Bi1 In1 Ir1 (110) [F4̄3m, cubic], film thickness 4.6 Å by DFT-LDA -> mean nearest-neighbour (NN) spacing 2.651 Å, slab thickness d between the centres of the outermost atoms 2.625 Å, shortest interatomic distance 2.614 Å
NiAs-type CrSe (101̄0) [P6₃/mmc, hexagonal], film thickness 6.5 Å by GGA-PBE (remark: not the ground state) -> mean nearest-neighbour (NN) spacing 2.618 Å, slab thickness d between the centres of the outermost atoms 5.393 Å, shortest interatomic distance 2.616 Å
dhcp Al (0001) [P6₃/mmc, hexagonal], film thickness 4.7 Å by GGA-PBE -> mean nearest-neighbour (NN) spacing 2.840 Å, slab thickness d between the centres of the outermost atoms 2.397 Å, shortest interatomic distance 2.840 Å
Fe2As [P4/nmm], (001) surface, 11.5 Å film by GGA-PBEsol -> mean nearest-neighbour (NN) spacing 2.383 Å, slab thickness d between the centres of the outermost atoms 9.152 Å, shortest interatomic distance 2.315 Å
LiNi2Sn [Fm-3m], (110) surface, 10.6 Å film by GGA-PBE -> mean nearest-neighbour (NN) spacing 2.524 Å, slab thickness d between the centres of the outermost atoms 8.943 Å, shortest interatomic distance 2.397 Å
Pt1 Si2 Ti1 (100) [Pmn2₁, orthorhombic], film thickness 4.0 Å by GGA-PBEsol -> mean nearest-neighbour (NN) spacing 2.443 Å, slab thickness d between the centres of the outermost atoms 2.266 Å, shortest interatomic distance 2.406 Å
Mo1 S4 W1 [Pm, monoclinic], freestanding sheet, 2-layer slab by PBE+D3(BJ) -> mean nearest-neighbour (NN) spacing 2.403 Å, thickness excluding van der Waals radii 9.186 Å, mean interlayer spacing ⟨d⟩ 6.045 Å
Nb2SiC [P4/mmm], (110) surface, 9.7 Å film by GGA-PBE -> mean nearest-neighbour (NN) spacing 2.286 Å, slab thickness d between the centres of the outermost atoms 8.550 Å, shortest interatomic distance 2.069 Å